Calculated properties

Formula & Space group & System & Method & Remark & CBM depth below vacuum [eV] \\
\hline
Fe$_{2}$Nb$_{2}$O$_{7}$ (010) & C2/m, monoclinic & 4.0 Å film & PBEsol & - & 4.76 \\
Cd2OSe & Pnma & (100) surface, 12.0 Å film & HSE03 & - & 4.49 \\
In$_{4}$P$_{3}$As & - & film, in (11$\bar{2}$0) orientation,, about 10 Å thick ({110} on the underlying cubic axes) & PBEsol+D3(BJ) & - & 4.09 \\
BaCaPb & P4/nmm & (101) surface, 17.8 Å film & r2SCAN+rVV10 & - & 3.83 \\
Cd$_{2}$ZnSSe$_{2}$ (11$\bar{2}$0) & P3m1, trigonal & 4.1 Å film & r2SCAN+D4 & - & 3.58 \\
MgGaNO (100) & Pca2$_{1}$, orthorhombic & 8.4 Å film & LDA & - & 3.72 \\
W$_{2}$S$_{2}$SeTe & Cm, monoclinic & free-standing 2D crystal, 2 layers & rev-vdW-DF2 & doubtful & 5.22 \\
Zr2N2O & I4/mmm & (100) surface, 6.0 Å film & HISS & - & 1.61 \\